Computed values

With PBEsol, we obtain for ordered Ba₀.₅Sr₀.₅HfO₃ (space group P4/mmm, tetragonal) (P4/mmm site ordering, fraction of unlike pairs = 67%) (remark: doubtful: it includes the strain energy of another functional's geometry) an energy relative to the P4/mmm ordering with 33% unlike pairs of 2.098 meV per atom.
With r2SCAN, we obtain for Hf₂MnCo (space group I4mm, tetragonal) (remark: doubtful: it includes the strain energy of another functional's geometry) an energy relative to the P4/mmm ordering with 33% unlike pairs of 5.230 meV per atom.
Calculations on ScBa₂BiO₆ (space group Fm3̄m, cubic) (P4/mmm site ordering, fraction of unlike pairs = 100%) with AM05 (remark: doubtful: it includes the strain energy of another functional's geometry) yield an energy relative to the P4/mmm ordering with 33% unlike pairs of -56.87 meV per atom.
With LDA, we obtain for KLaTi₂O₆ (space group Fm3̄m, cubic) an energy relative to the P4/mmm ordering with 33% unlike pairs of 51.84 meV per atom.
With PBE, we obtain for ordered Ba₀.₅Sr₀.₅TiO₃ (space group P4/mmm, tetragonal) (P4/mmm site ordering, fraction of unlike pairs = 67%) (remark: doubtful: it includes the strain energy of another functional's geometry) an energy relative to the P4/mmm ordering with 33% unlike pairs of 3.754 meV per atom.